Calculated properties

- C$_{3}$S$_{2}$ (space group Cmce), +4.5% shear strain between [100] and [010]: rev-vdW-DF2 theoretical band gap 1.7 eV
- S (space group P21/c): revM06 theoretical smallest direct gap 5.069 eV
- V$_{2}$Co$_{3}$Cu (space group Amm2): SOGGA11 energy of formation -0.1 eV per atom
- Pb$_{4}$H$_{6}$Cl$_{10}$Si$_{4}$ (space group P-1), at 1.5 GPa: HSE06+D3 volume 23 Å³ per atom
- hcp Mo: RPA@r2SCAN energy relative to the bcc structure 485.8 meV/atom
- IrCo$_{11}$ (space group P-62m): PBEsol density of states within about 0.4 eV of the Fermi level 1.029 states/eV per atom, spin polarisation near the Fermi level -36.45 %, largest spin moment on one atom 1.742 μB
- CdTiGa$_{2}$ (space group P4/mmm): PBEsol (remark: without LO-TO splitting) top optical phonon 243 cm⁻¹
- Ni4Ge (space group P-1): r²SCAN volume 11 Å³ per atom
- K$_{2}$OsBr$_{6}$ (space group Fm-3m), -1% uniaxial strain along [111]: r²SCAN density of states within about 0.2 eV of the Fermi level 0.577 states/eV per atom, spin polarisation near the Fermi level -100 %, largest spin moment on one atom 1.518 μB, energy relative to the unstrained cell 0.261 meV/atom, uniaxial stress, positive in tension -0.263 GPa
- RuGe (space group Pnma): BLYP (remark: doubtful: it includes the strain energy of another functional's geometry) energy of formation 0.0 eV per atom
- ordered ZrS$_{0.5}$Se$_{1.25}$Te$_{0.25}$ (space group P3m1), -1.5% biaxial strain in the (0001) plane, other dimensions held: r2SCAN+D3(BJ) mean distance to the nearest neighbour 2.652 Å, shortest distance from Te to its first shell of neighbours 2.891 Å, longest distance from Te to its first shell of neighbours 2.891 Å
- Tl$_{6}$AlGaPtO$_{8}$ (space group F-43m): MACE-MPA-0 (machine-learned potential) (remark: without LO-TO splitting) top optical phonon 556 cm⁻¹